trigonal Ni₂Al₃ (#164), Zr_Ni by RPBE on r2SCAN geometries (remark: not checked against measurements) -> Zr impurity formation energy, referenced to bulk Zr and bulk Ni 2.49 eV